Task: estimate the transition-state theory on r2SCAN+rVV10 result for bis(tert-butylimido)bis(dimethylamido)molybdenum adsorbed on a full inhibitor layer of trimethoxy(propyl)silane (bound by Si(nPr)(OMe)3 → SiC5H13O2* + CH2O* + ½ H2; 2.0 per nm²) on clean W(110) surface (1.48 nm² cell) (remark: not checked against measurements; with estimated vibrations).
Answer: activation energy for molecular desorption from the Arrhenius equation at 250 °C 0.78 eV, log10 A (s⁻¹), molecular desorption, 250 °C 19.7, log10(k_des/s⁻¹) for molecular desorption at 150 °C 10.4 and log10(k_des/s⁻¹) for molecular desorption at 250 °C 12.2

Q: What does transition-state theory on rev-vdW-DF2//r2SCAN+rVV10 give for bis(cyclopentadienyl)dihydridomolybdenum adsorbed on a full inhibitor layer of acetylacetone (enol) (bound by Hacac + OH* → C5H7O2* + H2O; 3.6 per nm²), less one molecule per cell, on a-Al2O3 (7.2 OH/nm²) (1.11 nm² cell) (remark: not checked against measurements; one patch of a glass that a learned potential made; the slab has a lower form; with estimated vibrations)?
A: The activation energy for molecular desorption from the Arrhenius equation at 250 °C is 0.47 eV, the log10(k_des/s⁻¹) for molecular desorption at 150 °C is 11.4 and the log10(k_des/s⁻¹) for molecular desorption at 250 °C is 12.5.

Q: What does transition-state theory on optB88-vdW//r2SCAN+rVV10 give for bis(ethylcyclopentadienyl)ruthenium adsorbed on a-Ta2O5 (4.7 OH/nm²) (1.27 nm² cell) (remark: not checked against measurements; one patch of a glass that a learned potential made; the slab has a lower form)?
A: The activation energy for molecular desorption from the Arrhenius equation at 250 °C is 1.43 eV, the log10(k_des/s⁻¹) for molecular desorption at 150 °C is 0.7, the log10(k_des/s⁻¹) for molecular desorption at 250 °C is 4.0, the log10(k_des/s⁻¹) for molecular desorption at 350 °C is 6.2 and the log10(k_des/s⁻¹) for molecular desorption at 450 °C is 7.8.

Task: estimate the transition-state theory on rev-vdW-DF2//r2SCAN+rVV10 result for MoOCl4 adsorbed on a full inhibitor layer of trimethoxy(propyl)silane (bound by Si(nPr)(OMe)3 + H* → SiC5H13O2* + CH4O; 2.8 per nm²), less one molecule per cell, on a-SiO2 (4.1 OH/nm²) (1.45 nm² cell) (remark: not checked against measurements; one patch of a glass that a learned potential made; the slab has a lower form; with estimated vibrations).
Answer: activation energy for molecular desorption from the Arrhenius equation at 400 °C 0.72 eV, log10(k_des/s⁻¹) for molecular desorption at 250 °C 9.6, log10(k_des/s⁻¹) for molecular desorption at 400 °C 11.2 and log10(k_des/s⁻¹) for molecular desorption at 550 °C 12.2

Task: estimate the transition-state theory on ωB97M-V//r2SCAN+rVV10 result for bis(ethylcyclopentadienyl)ruthenium adsorbed on a full inhibitor layer of acetic acid (bound by AcOH + NH2* → C2H3O2* + NH3; 4.3 per nm²), less one molecule per cell, on amorphous Si3N4 film surface with NH2 and NH site densities of 4.3 and 4.3 nm⁻², respectively (1.16 nm² cell) (remark: not checked against measurements; one patch of a glass that a learned potential made; the slab has a lower form; with estimated vibrations).
Answer: activation energy for molecular desorption from the Arrhenius equation at 250 °C 1.01 eV, log10(k_des/s⁻¹) for molecular desorption at 150 °C 6.2, log10(k_des/s⁻¹) for molecular desorption at 250 °C 8.5 and log10(k_des/s⁻¹) for molecular desorption at 350 °C 10.0

Task: estimate the transition-state theory on r2SCAN+rVV10 result for dicarbonyl(cyclopentadienyl)(ethyl)ruthenium adsorbed on a full inhibitor layer of bis(dimethylamino)dimethylsilane (bound by SiMe2(NMe2)2 → SiC6H17N2* + ½ H2; 1.9 per nm²) on bare Ru(0001) (1.57 nm² cell) (remark: not checked against measurements; with estimated vibrations).
Answer: activation energy for molecular desorption from the Arrhenius equation at 250 °C 0.54 eV, log10 A (s⁻¹), molecular desorption, 250 °C 17.9, log10(k_des/s⁻¹) for molecular desorption at 150 °C 11.4 and log10(k_des/s⁻¹) for molecular desorption at 250 °C 12.7

Task: estimate the transition-state theory on rev-vdW-DF2//r2SCAN+rVV10 result for RuO4 adsorbed on a full inhibitor layer of pivalic acid (bound by tBuCOOH → C5H9O2* + ½ H2; 3.4 per nm²) on bare Cu(111) (1.48 nm² cell) (remark: not checked against measurements; the inhibitors move aside, over an unknown barrier; with estimated vibrations).
Answer: activation energy for molecular desorption from the Arrhenius equation at 250 °C 2.29 eV, log10(k_des/s⁻¹) for molecular desorption at 150 °C -10.3, log10(k_des/s⁻¹) for molecular desorption at 250 °C -5.1 and log10(k_des/s⁻¹) for molecular desorption at 350 °C -1.5

Q: What does transition-state theory on ωB97M-V//r2SCAN+rVV10 give for (cyclopentadienyl)trimethoxohafnium adsorbed on a-HfO2 (6.7 OH/nm²) (1.19 nm² cell) (remark: not checked against measurements; one patch of a glass that a learned potential made)?
A: The activation energy for molecular desorption from the Arrhenius equation at 250 °C is 2.90 eV, the log10(k_des/s⁻¹) for molecular desorption at 150 °C is -9.8, the log10(k_des/s⁻¹) for molecular desorption at 250 °C is -3.2, the log10(k_des/s⁻¹) for molecular desorption at 350 °C is 1.3 and the log10(k_des/s⁻¹) for molecular desorption at 450 °C is 4.5.

Q: What does transition-state theory on optB88-vdW//r2SCAN+rVV10 give for Mo(CO)6 adsorbed on a full inhibitor layer of pivalic acid (bound by tBuCOOH → C5H9O* + O* + ½ H2; 2.6 per nm²), less one molecule per cell, on bare Mo(110) (1.54 nm² cell) (remark: not checked against measurements; with estimated vibrations)?
A: The activation energy for molecular desorption from the Arrhenius equation at 250 °C is 1.04 eV, the log10(k_des/s⁻¹) for molecular desorption at 150 °C is 8.1, the log10(k_des/s⁻¹) for molecular desorption at 250 °C is 10.5 and the log10(k_des/s⁻¹) for molecular desorption at 350 °C is 12.1.

Task: estimate the transition-state theory on optB88-vdW//r2SCAN+rVV10 result for MoO2Cl2 adsorbed on OH/H-terminated Si(100)-(2×1) (one of each per dimer, all OH on the same side of the dimer row) (1.18 nm² cell) (remark: not checked against measurements).
Answer: activation energy for molecular desorption from the Arrhenius equation at 250 °C 0.87 eV, log10(k_des/s⁻¹) for molecular desorption at 150 °C 7.7, log10(k_des/s⁻¹) for molecular desorption at 250 °C 9.7, log10(k_des/s⁻¹) for molecular desorption at 350 °C 11.0 and log10(k_des/s⁻¹) for molecular desorption at 450 °C 12.0

Q: What does transition-state theory on optB88-vdW//r2SCAN+rVV10 give for tricarbonyl(trimethylenemethane)ruthenium adsorbed on a full inhibitor layer of butylphosphonic acid (bound by BuPO3H2 + OH* → PC4H10O3* + H2O; 1.4 per nm²) on amorphous WO3 surface bearing 4.1 OH groups per square nanometer, a model of the native oxide on W metal (1.46 nm² cell) (remark: not checked against measurements; one patch of a glass that a learned potential made; with estimated vibrations)?
A: The activation energy for molecular desorption from the Arrhenius equation at 250 °C is 0.85 eV, the log10(k_des/s⁻¹) for molecular desorption at 150 °C is 7.4, the log10(k_des/s⁻¹) for molecular desorption at 250 °C is 9.4 and the log10(k_des/s⁻¹) for molecular desorption at 350 °C is 10.7.

Task: estimate the transition-state theory on rev-vdW-DF2//r2SCAN+rVV10 result for MoO2Cl2 adsorbed on a full inhibitor layer of pyridine (bound by pyridine → C5H4N* + H*; 3.8 per nm²) on clean C54-TiSi2(001) (1.57 nm² cell) (remark: not checked against measurements; it binds more strongly between the inhibitors; the adsorbed precursor is ionized, so this holds only at about one per cell; the slab has a lower form; with estimated vibrations).
Answer: activation energy for molecular desorption from the Arrhenius equation at 400 °C 0.93 eV, log10(k_des/s⁻¹) for molecular desorption at 250 °C 7.4, log10(k_des/s⁻¹) for molecular desorption at 400 °C 9.5 and log10(k_des/s⁻¹) for molecular desorption at 550 °C 10.7

Q: What does transition-state theory on rev-vdW-DF2//r2SCAN+rVV10 give for tetrakis(dimethylamido)hafnium adsorbed on bare TiN(100) surface (1.16 nm² cell) (remark: not checked against measurements)?
A: The activation energy for molecular desorption from the Arrhenius equation at 250 °C is 2.41 eV, the log10(k_des/s⁻¹) for molecular desorption at 150 °C is -5.1, the log10(k_des/s⁻¹) for molecular desorption at 250 °C is 0.4, the log10(k_des/s⁻¹) for molecular desorption at 350 °C is 4.1 and the log10(k_des/s⁻¹) for molecular desorption at 450 °C is 6.7.

Task: estimate the transition-state theory on ωB97M-V//r2SCAN+rVV10 result for HfCl4 adsorbed on a full inhibitor layer of butanethiol (bound by BuSH + OH* → C4H9S* + H2O; 3.0 per nm²), less one molecule per cell, on hydroxylated monoclinic ZrO2(-111) facet bearing 4.5 bridging OH groups per square nanometer (1.33 nm² cell) (remark: not checked against measurements; with estimated vibrations).
Answer: activation energy for molecular desorption from the Arrhenius equation at 250 °C 2.89 eV, log10(k_des/s⁻¹) for molecular desorption at 150 °C -17.2, log10(k_des/s⁻¹) for molecular desorption at 250 °C -10.6 and log10(k_des/s⁻¹) for molecular desorption at 350 °C -6.1

Task: estimate the transition-state theory on HSE06-D3(BJ)//r2SCAN+rVV10 result for bis(ethylcyclopentadienyl)ruthenium adsorbed on a full inhibitor layer of butanethiol (bound by BuSH + OH* → C4H9S* + H2O; 2.7 per nm²), less one molecule per cell, on a-TiO2 (4.1 OH/nm²) (1.46 nm² cell) (remark: not checked against measurements; one patch of a glass that a learned potential made; with estimated vibrations).
Answer: activation energy for molecular desorption from the Arrhenius equation at 250 °C 0.83 eV, log10(k_des/s⁻¹) for molecular desorption at 150 °C 8.3, log10(k_des/s⁻¹) for molecular desorption at 250 °C 10.2 and log10(k_des/s⁻¹) for molecular desorption at 350 °C 11.5